Calculated properties

- Sr3Al2MoO9 (space group P-3m1): DFT-r2SCAN Al–O nearest-neighbor distance 1.85 Å, Mo–O nearest-neighbor distance 1.92 Å, Sr–O nearest-neighbor distance 2.63 Å